SnCl$_4$/c-TaN(100), clean surface, distorted (non-dissociative adsorption, θ = 0.65 nm⁻²) was studied in rev-vdW-DF2 (remark: partly dissociated, with a bond stretched by over 18%; the thin slab distorts; the surface is metastable, as it has a lower form; at best metastable, as a reacted form is lower in r2SCAN+rVV10), where its shortest bond from adsorbate Cl to surface Ta equals 2.50 Å.